First-principles data

- V_O defect in amorphous Ga-Zn oxide, Ga/Zn = 1/5, structure 1, 150 atoms per cell, E_F = E_C, μ = ½E(O2): HSE (remark: a learned potential made the glass; not checked against measurements) E_f + E_m (lowest formation energy, long-range migration barrier), q = +2 4.22 eV
- gas-phase reaction AlH2(nPr) → AlH3 + propene: PBE0-D3(BJ) (remark: the same calculation in ωB97M-V missed its lab check; the saddle lies below the separated products) one-step enthalpy of the transition state relative to the reactants at 298 K 97.4 kJ/mol, entropy of activation at 298 K and 1 bar (one step) -19 J/(mol K)
- HfSi (space group Pnma, No. 62), (201) slab, outer planes as cut: HfSi/Hf/Hf/HfSi at depths of 0.0/0.6/0.7/1.3 Å, axes: 6.9 × 3.8 × 5.2 Å: r2SCAN+rVV10//rev-vdW-DF2 (remark: not checked against measurements) E_vac − E_F 4.1 eV
- the a fault with a vector of about [0.56 -0.63 0.5], which began as the Al-rich antiphase boundary on (2 1 0) with displacement vector 1/2[1 -1 1] in CsCl-type NiAl: RPBE (remark: not checked against measurements; it slid to another displacement vector as it relaxed) γ_APB, Δμ_Al = 0 relative to elemental Al 0.384 J/m^2
- single bromine atom on a perfect, unsupported monolayer of hexagonal BN, at the landing position: r2SCAN+rVV10 (remark: within the noise) highest harmonic vibrational frequency of the guest (sheet fixed) 90 cm-1, frozen-sheet ν̃_harm of the 2nd highest guest mode 35 cm-1, 3rd highest harmonic vibrational frequency of the guest (sheet fixed) 30 cm-1
- Os (space group P63/mmc, No. 194), O interstitial defect, ground-state site, O–Os coordination number 4, oxygen uptake from H2O with H2 evolution: RPBE on rescaled r2SCAN geometries (remark: the same calculation in r2SCAN missed its lab check on heats of solution) solution energy E_sol excluding zero-point energy 5.26 eV, energy of solution corrected for zero-point vibrations using r2SCAN frequencies 5.10 eV
- the gas-phase oxidative addition RhCl(PF3) + H2O → RhH(OH)Cl(PF3): ωB97X-D3(BJ) ΔS‡(298 K, 1 bar) from separated reactants on the triplet surface -120.9 J/(mol K), zero-point energy contribution to the activation enthalpy relative to the separated reactants on the triplet pathway -6.5 kJ/mol
- bare TiN(100), reaction [C4H9S]* + Ru(chd)(CO)3 → [C4H9S]Ru(chd)(CO)2* + CO (Ru(chd)(CO)3 = tricarbonyl(1,3-cyclohexadiene)ruthenium) at a full inhibitor layer of butanethiol (bound by BuSH → C4H9S* + ½ H2; 5.6 per nm²), less one molecule per cell,, 1.78 nm² cell, gas at 10 Pa: transition-state theory on optB88-vdW//r2SCAN+rVV10 (remark: not checked against measurements; a higher saddle may lie on the way; an unconfirmed saddle; other bonds change too; the reference layer relaxed to a lower form; with estimated vibrations) log10 of the net rate per site in s⁻¹ at 150 °C, ignoring competing reactions -26.8, log10 of the net rate per site in s⁻¹ at 250 °C, ignoring competing reactions -22.2, log10 of the net rate per site in s⁻¹ at 350 °C, ignoring competing reactions -19.1